1. MgGa₂TeSe₆ (C2/c, no. 15): r²SCAN+rVV10 electrons per atom (filled shells, Ga 4s) 1.0, band centre from the valence band top (filled shells, Ga 4s) -7.46 eV, electrons per atom (filled shells, Ga 4p) 1.7, electrons per atom (filled shells, Te 5s) 1.9, band centre from the valence band top (filled shells, Te 5s) -11.85 eV, electrons per atom (filled shells, Te 5p) 3.2
2. C₁₀H₈N₂O₂ (Pc, no. 7): r²SCAN+rVV10 electrons per atom (filled shells, C 2p) 2.7, band centre from the valence band top (filled shells, C 2p) -4.94 eV, electrons per atom (filled shells, H 1s) 0.7, band centre from the valence band top (filled shells, H 1s) -6.35 eV, electrons per atom (filled shells, O 2p) 4.7, band centre from the valence band top (filled shells, O 2p) -3.69 eV
3. 2H-CuAlO₂: r2SCAN meta-GGA electrons per atom (filled shells, Cu 3d) 9.6, band centre from the valence band top (filled shells, Cu 3d) -1.70 eV, electrons per atom (filled shells, Al 3p) 0.7, band centre from the valence band top (filled shells, Al 3p) -5.96 eV, electrons per atom (filled shells, O 2p) 5.2, band centre from the valence band top (filled shells, O 2p) -5.13 eV
4. TaNb4C5 (Immm): r2SCAN meta-GGA electrons per atom (filled shells, Ta 5d) 3.6, electrons per atom (filled shells, Nb 4d) 3.9, electrons per atom (filled shells, C 2p) 3.3, band centre from the Fermi level (filled shells, C 2p) -4.63 eV